Computed values

| crystal | symmetry | case | theory | remark | result |
|---|---|---|---|---|---|
| Hf2Zr4TiN7 | Cm | neutral N vacancy (site 6 of 7), 42-atom cell | HSE06 | - | average DOS within approximately ±0.4 eV of the Fermi level 0.299 states/eV per atom |
| PbSn$_4$Te$_5$ | No. 12 | - | OFR2 | - | computed widest gap in the density of states around E$_F$ 0.255 eV; computed electronic gap between occupied and empty levels 0.255 eV |
| RuPt$_2$CuAl$_2$ | No. 115 | neutral Cu on the Pt site, 24-atom host supercell, chemical potentials taken from the elemental phases | PBEsol | - | defect formation enthalpy ΔH$_f$ 1.32 eV |
| Zr3Sb4 | I4/mmm | Si substituting for Sb (next to 4 Sb and 6 Zr), 12.5% Si | HSE06 | - | average DOS within approximately ±0.4 eV of the Fermi level 0.386 states/eV per atom |
| Nb$_2$Ir$_2$In(100) | No. 127 | 11.5 Å thin film | LDA | doubtful: it includes the strain energy of another functional's geometry | surface energy γ 2.57 J/m² |
| TiPt2 | Immm | (010) surface, 5.7 Å film | r2SCAN | - | ⟨d$_{NN}$⟩ 2.667 angstrom; slab thickness between the outermost nuclei 3.660 angstrom; minimum interatomic distance 2.619 angstrom |
| Ti$_6$CN$_2$(001) | No. 136 | 18.2 Å thin film | PBEsol | - | average DOS within approximately ±0.2 eV of the Fermi level 0.720 states/eV per atom |
| Sb$_2$SeTe$_2$ | No. 2 | substitutional Cl impurity at the Se site (6-fold site), 1 out of 6 | HSE06+D3(BJ) | doubtful: it includes the strain energy of another functional's geometry | substitutional energy 0.08 eV |
| VSn$_2$(0001) | No. 181 | 12.1 Å thin film | LDA | doubtful: it includes the strain energy of another functional's geometry | surface energy γ 1.22 J/m² |
| lautite (CuAsS) | Pnma | (110) surface, 7.1 Å film | HSE06 | doubtful: it includes the strain energy of another functional's geometry | surface energy γ 0.62 J/m² |
| Al$_2$SbBi | - | (110)-oriented slab, around 9 Å in thickness | HSE06 | - | computed lowest direct band-gap energy E$_{dir}$ 1.587 eV |
| In$_5$Ga$_3$Se$_5$S$_3$ | No. 156 | neutral In monovacancy (site 4 of 5), 48-atom supercell | vdW-DF2 | doubtful: the moment doesn't fit the electron count, so bands are partly filled on this k-mesh | total magnetization of the cell 0.626 μB; maximum spin magnetic moment on a single atom 0.051 μB |
| Cu$_2$ZnGa$_2$Se$_4$S | No. 8 | - | r2SCAN | - | conduction-band effective mass 0.10 m0 |
| ScTiTaO6 | P42nm | (100) surface, 7.1 Å film | HSE06 | - | computed lowest direct band-gap energy E$_{dir}$ 4.408 eV |
| Hg6Zn5CdSe4Te8 | Fmm2 | - | r2SCAN | - | theoretical density 6.803 g/cc; ⟨d$_{NN}$⟩ 2.658 angstrom; a-axis length 8.809 angstrom; b lattice parameter 8.837 angstrom; c 37.37 angstrom; average distance from Zn to its 4 nearest neighbors 2.576 angstrom |
| U$_3$RuRh$_2$Sn$_3$ | No. 174 | - | r2SCAN | - | cell volume per atom 21.2 A^3/atom |